First-principles data

Crystal & Symmetry & System & Method & Result \\
\hline
Cd6 S1 Se3 Te2 & Cm, No. 8 & neutral Te-site vacancy ($\mathrm{V_{Te}}$) (site 2 of 2), 24-atom supercell & r2SCAN meta-GGA & average outward movement of the atoms coordinating the defect site -0.062 Å; maximum host-atom displacement Δr$_{max}$ 0.838 Å \\
Ge2 Mg3 O8 Zn1 & R$\bar{3}$m, No. 166 & In at the Ge position ($\mathrm{In_{Ge}}$), substitution level 1/4 & MACE-MPA-0+D3(BJ) (machine-learned potential) & energy of substitution 1.91 eV \\
Mo2 S8 Sn1 W1 & P$\bar{6}$m2, No. 187 & - & PBEsol+DMFT & highest long-lived on-site d-electron moment in the paramagnetic (PM) phase 0.000 Bohr magnetons; largest instantaneous d-electron local moment 1.739 Bohr magnetons \\
Cd1 Se1 Te1 Zn1 (010) & Cc, No. 9 & 4.3 Å thick layer & HISS & computed min. direct gap 3.341 eV \\